Calculated properties

Within r2SCAN+rVV10, a (112̄0) slab of rhombohedral caesium lead fluoride is found to have a surface energy per unit area of 0.26 J m⁻².
A (203̄) slab of RuN₃Cl₂ (#12) was studied in r2SCAN+rVV10, where its surface energy per unit area equals 0.10 J m⁻².
Within r2SCAN, a (001) slab of Mg₂HgCdS₄ (#121) is found to have a surface energy per unit area of 0.48 J m⁻².
A (11̄0) slab of Cs₂Rb₂Te₃S₃ (#1) was studied in r2SCAN+rVV10, where its surface energy per unit area equals 0.27 J m⁻².
The (101) surface of LuIrSi3 (I4mm) was studied in r2SCAN, where its surface energy per unit area equals 1.32 J m⁻².
A (101̄0) slab of GeSb₂ (#164) was studied in r2SCAN+rVV10, where its surface energy per unit area equals 0.60 J m⁻².
Within r2SCAN, a (011) slab of potassium orthostannate (#2) is found to have a surface energy per unit area of 0.36 J m⁻².
Within PBEsol, a (100) slab of Mg₃GaO (#221) is found to have a surface energy per unit area of 0.88 J m⁻².
When SiO2 (phase not stated) is measured, the mean surface energy is 0.307 J/m² (silica). Within r2SCAN, a (102̄) slab of monoclinic tridymite (silicon(IV) oxide) (#9) (remark: may be polar) is found to have a surface energy per unit area of 2.09 J m⁻².
Within r2SCAN+rVV10, a (112) slab of Sc₂Al₅Si (#123) is found to have a surface energy per unit area of 1.23 J m⁻².
A (310) slab of trimagnesium dinitride (#60) was studied in r2SCAN, where its surface energy per unit area equals 1.63 J m⁻².
A (010) slab of scandium orthoborate (#15) was studied in r2SCAN, where its surface energy per unit area equals 0.90 J m⁻².